[r²SCAN+rVV10] single Cu adatom on Cu(111) with 25% of the surface-layer atoms replaced by Al (remark: the added element's arrangement is assumed): distance to the nearest Cu atom (at its lowest site) = 2.35 Å, height above the clean surface's outermost atom (at its lowest site) = 1.68 Å, Bader charge (at its lowest site) = 0.05 e, magnitude of its Hirshfeld spin moment (at its lowest site) = 0.00 μB